First-principles data

At the LC-ωPBE-D3(BJ)/SMD//B3LYP-D4 level, SiF₃-H + H₃O⁺(aq) (acid hydrolysis, Si–H cleavage) (3 further explicit waters, etchant at 1 mol/L, an alternative to the lowest path found, associative path) (remark: this method missed its lab check; probably too high, as the hydronium must stay beside the bond) shows a maximum Gibbs energy rise from the reactants or any minimum to a later transition state at 25 °C of 105.8 kJ mol⁻¹.
According to HSE06, Ga-site Au (Au_Ga) in wurtzite GaN (space group P6₃mc) (charge 0, spin 1, about Cs symmetry, nucleus: Ga with 4 N at 1.94 to 1.95 Å, 3.23 Å from the atom with the most spin) (remark: the ground state is unsure; the isotropic part lacks core polarization) has a gallium-69 hyperfine parameter along the principal axis of weakest coupling of -22.8 MHz, a ⁶⁹Ga principal hyperfine coupling constant (second largest in magnitude) of -25.8 MHz and a ⁶⁹Ga principal hyperfine coupling constant (largest in magnitude) of -26.2 MHz.
According to binary-encounter-Bethe (BEB) theory on G0W0 levels//ωB97X-D3(BJ), gaseous ReO2H (name: hydridodioxorhenium) (remark: not checked against measurements; a ground state's spin is unsure) has a peak total electron-impact ionisation cross-section of 8.30 Å² and an energy of the electron-impact ionisation cross-section maximum of 86 eV.
At the PBEsol on r²SCAN+rVV10 geometries level, ferroelectric orthorhombic (Pca2_1) Hf₀.₅Zr₀.₅O₂(111) sandwiched between short-circuited Pt(111) electrodes (6 cation planes thick, ordered alloy, fcc Pt strained to fit the film, abrupt single-domain model, polarization counted from cubic fluorite, with 1/2 N added for each outermost cation at its top interface, polarized away from the top interface) (remark: the same calculation in HSE06 missed its lab check; an electrode reconstructed) shows a Φ_n (P pointing away from the interface) of 2.51 eV, a φ_Bn at the interface where P points from the film into the electrode of 2.11 eV, a Φ_p (P pointing away from the interface) of 1.47 eV and a depth of the valence-band maximum below the electrode Fermi level (P toward the interface) of 1.87 eV.
According to rev-vdW-DF2, the reaction Al(N(CH3)2)2I* → Al(N(CH3)2)I* + N(CH3)2* on Al/Cu-terminated η2-CuAl(001) (axes b < c < a) (remark: this method missed its lab check; the barrier may be too low, as DFT didn't follow the whole path) has an E_TS − E_IS, with the adsorbed reactant as initial state of 1.08 eV and an apparent activation energy relative to the gas-phase reactant of -2.18 eV.
At the HSE06 (partly with r²SCAN force constants) + T-matrix and Boltzmann transport level, La on Si's site in 4H-SiC (space group P63mc) (4H polytype, quasi-cubic (k) Si site, neutral, 1 unpaired electron, 1e20 defects/cm³) (remark: the same calculation in r2SCAN missed its lab check; leaves out scattering by the defect's spin or reorientation; from a small supercell, whose images affect the defect strongly; the force constants are rough) shows an avg. phonon-defect scattering rate (ΔM only, f = 2 THz) of 1.5 ns⁻¹, an avg. phonon-defect scattering rate (ΔM only, f = 3 THz) of 13 ns⁻¹, an avg. phonon-defect scattering rate (ΔM only, f = 4 THz) of 120 ns⁻¹, an avg. phonon-defect scattering rate (ΔM only, f = 6 THz) of 230 ns⁻¹, an avg. phonon-defect scattering rate (ΔM only, f = 8 THz) of 70 ns⁻¹ and an avg. phonon-defect scattering rate (ΔM only, f = 12 THz) of 66 ns⁻¹.
At the binary-encounter-Bethe (BEB) theory on G0W0 levels//ωB97X-D3(BJ) level, gaseous SnMe3F (name: fluorotrimethyltin) (remark: not checked against measurements) shows a total ionization cross section at an incident electron energy of 12 eV of 0.318 Å², a total ionization cross section at an incident electron energy of 15 eV of 1.42 Å², a total ionization cross section at an incident electron energy of 20 eV of 4.81 Å², a total ionization cross section at an incident electron energy of 30 eV of 9.62 Å², a total ionization cross section at an incident electron energy of 50 eV of 13.5 Å² and a total ionization cross section at an incident electron energy of 70 eV of 14.3 Å².
According to r²SCAN-D4//ωB97X-D3(BJ), the gas-phase dissociative ionization e⁻ + Mo(CO)5(SMe2) → Mo(CO)5 + Me2S⁺ + 2 e⁻ (remark: not checked against measurements) has an E_th (thermochemical, 0 K) of 9.76 eV.
At the RPBE level, an isolated Co adatom on 2 ML of pseudomorphic Co on Rh(111) (remark: not checked against measurements; it's partly embedded in the top layer; the added element's arrangement is assumed) shows a hopping barrier along the easiest diffusion direction of 0.128 eV and an exchange diffusion barrier with a surface atom of 0.485 eV.
At the r²SCAN+rVV10 with PBEsol's Born charges and ε∞ level, perovskite BaTiO₃ with 1 La and 1 Na both substituting for Ba per 8 formula units (lowest arrangement found, stress-free, space group Cm, pseudocubic axes a ≤ b ≤ c, single domain at 0 K and fixed strain) (remark: this method missed its lab check; seems to include a switch that may be irreversible; the cell is polar, so this may be a frozen ferroelectric's response; its force constants are noisier than usual) shows a polarization change ΔP along a under 1 MV/cm applied in the dielectrically softer sense of 37.36 μC/cm² and a W_st (1 MV/cm, E ∥ a, softer sense) of 4.71 J/cm³.
At the RPBE//rev-vdW-DF2 level, the formation of 2 O* from surface-bound O₂ on the (111) facet of Ir with 1.2 Cp rings per nm² already adsorbed (1.61 nm² cell) (remark: the clean surface's cell may differ in width) shows a change in apparent activation energy relative to the clean surface, both measured from the gas phase of -0.03 eV.
At the r²SCAN ΔSCF level, a Zn atom (neighbours O at 1.99, 2.06, 2.08, 2.10 and 2.27 Å; nearest metal In at 2.82 Å) in amorphous In-Zn-O with In:Zn = 2:1 (defect-free, quenched sample 4) (remark: not checked against measurements; a learned potential made the glass) shows a ΔBE(Zn 2p) relative to the Zn mean in the defect-free film of -0.12 eV.